Simulation summary

the (101) Zn₂GeS₄ surface (I4̄2m, #121) was studied in r2SCAN (remark: on (101), next to S and Zn), where its dissociation barrier of adsorbed H₂ (r2SCAN) equals 0.75 eV, its r2SCAN activation energy for H₂ dissociation from the gas phase equals 0.653 eV, its r²SCAN co-adsorption energy of adjacent H₂ fragments equals 0.49 eV and its transition-state energy ETS for dissociative adsorption of H₂ (r²SCAN) equals 0.65 eV.
Within r2SCAN, the (111) Nb₃Zn₃N surface (Fd3̄m, #227) (remark: on the Zn side of (111), next to Nb) is found to have a dissociation barrier of adsorbed H₂ (r2SCAN) of 0.01 eV and a transition-state energy ETS for dissociative adsorption of H₂ (r²SCAN) of -0.67 eV.
the (100) ZrRu₃C surface (Pm3̄m, #221) was studied in r2SCAN (remark: on the Ru2C side of (100), next to Ru), where its dissociation barrier of adsorbed H₂ (r2SCAN) equals 0.15 eV and its transition-state energy ETS for dissociative adsorption of H₂ (r²SCAN) equals -0.08 eV.
The (041) surface of YCu4Si2 (Cmmm) was studied in r2SCAN (remark: on (041), next to Cu), where its dissociation barrier of adsorbed H₂ (r2SCAN) equals 0.51 eV, its r2SCAN activation energy for H₂ dissociation from the gas phase equals 0.319 eV and its transition-state energy ETS for dissociative adsorption of H₂ (r²SCAN) equals 0.32 eV.
Within r2SCAN, the (101) Sc₁₁Ge₁₀ surface (I4/mmm, #139) (remark: on the ScGe side of (101), next to Sc) is found to have a dissociation barrier of adsorbed H₂ (r2SCAN) of 0.14 eV, a r²SCAN co-adsorption energy of adjacent H₂ fragments of -1.45 eV and a transition-state energy ETS for dissociative adsorption of H₂ (r²SCAN) of -0.17 eV.
the (101) K₂TiO₃ surface (Cmcm, #63) was studied in r2SCAN (remark: on (101), next to O and Ti), where its dissociation barrier of adsorbed H₂ (r2SCAN) equals 0.60 eV, its r2SCAN activation energy for H₂ dissociation from the gas phase equals 0.499 eV, its r²SCAN co-adsorption energy of adjacent H₂ fragments equals -0.01 eV and its transition-state energy ETS for dissociative adsorption of H₂ (r²SCAN) equals 0.50 eV.
the (101) ZrFeSi surface (Pnma, #62) was studied in r2SCAN (remark: on (101), next to Zr), where its dissociation barrier of adsorbed H₂ (r2SCAN) equals 0.02 eV and its transition-state energy ETS for dissociative adsorption of H₂ (r²SCAN) equals -0.33 eV.
Within r2SCAN, the (100) surface of iridarsenite (IrAs2) (P21/c) (remark: on (100), next to Ir) is found to have a dissociation barrier of adsorbed H₂ (r2SCAN) of 0.02 eV, a r²SCAN co-adsorption energy of adjacent H₂ fragments of -0.17 eV and a transition-state energy ETS for dissociative adsorption of H₂ (r²SCAN) of -0.12 eV.
the (100) kesterite-type Cu₂ZnGeS₄ surface was studied in r2SCAN (remark: on (100), nearest to Cu and S), where its dissociation barrier of adsorbed H₂ (r2SCAN) equals 0.44 eV, its r2SCAN activation energy for H₂ dissociation from the gas phase equals 0.207 eV and its transition-state energy ETS for dissociative adsorption of H₂ (r²SCAN) equals 0.21 eV.
the (201) Mg₂Pd₅Cu surface (Pbam, #55) was studied in r2SCAN (remark: on (201), next to Pd), where its dissociation barrier of adsorbed H₂ (r2SCAN) equals 0.01 eV, its r²SCAN co-adsorption energy of adjacent H₂ fragments equals -1.05 eV and its transition-state energy ETS for dissociative adsorption of H₂ (r²SCAN) equals -0.37 eV.
the (010) CaB₂C₆ surface (Fmm2, #42) was studied in r2SCAN (remark: on (010), next to C and Ca), where its dissociation barrier of adsorbed H₂ (r2SCAN) equals 0.13 eV, its r²SCAN co-adsorption energy of adjacent H₂ fragments equals -0.25 eV and its transition-state energy ETS for dissociative adsorption of H₂ (r²SCAN) equals -0.10 eV.
Within r2SCAN, the (103) BaMg₂GaSi surface (I4mm, #107) (remark: on the MgSi side of (103), next to Ba and Si) is found to have a dissociation barrier of adsorbed H₂ (r2SCAN) of 0.40 eV, a r2SCAN activation energy for H₂ dissociation from the gas phase of 0.32 eV and a transition-state energy ETS for dissociative adsorption of H₂ (r²SCAN) of 0.32 eV.
Within r2SCAN, the (112) Ni₄PdPt₃ surface (P4/mmm, #123) (remark: on (112), next to Ni and Pd) is found to have a dissociation barrier of adsorbed H₂ (r2SCAN) of 0.05 eV and a transition-state energy ETS for dissociative adsorption of H₂ (r²SCAN) of -0.18 eV.
The (111) surface of Co4ZnGa11 (P2/m) was studied in r2SCAN (remark: on the CoGa2 side of (111), next to Co), where its dissociation barrier of adsorbed H₂ (r2SCAN) equals 0.08 eV, its r²SCAN co-adsorption energy of adjacent H₂ fragments equals -0.85 eV and its transition-state energy ETS for dissociative adsorption of H₂ (r²SCAN) equals -0.80 eV.
Within r2SCAN, the (100) ordered Mg₀.₅Zn₀.₅SiP₂ surface (I4̄, #82) (remark: on (100), next to Mg) is found to have a dissociation barrier of adsorbed H₂ (r2SCAN) of 0.64 eV and a transition-state energy ETS for dissociative adsorption of H₂ (r²SCAN) of 0.52 eV.
Within r2SCAN, the (11-23) surface of Zr9O2N4 (P-3c1) (remark: on (11−23), next to Zr) is found to have a dissociation barrier of adsorbed H₂ (r2SCAN) of 0.03 eV, a r²SCAN co-adsorption energy of adjacent H₂ fragments of -2.26 eV and a transition-state energy ETS for dissociative adsorption of H₂ (r²SCAN) of -0.39 eV.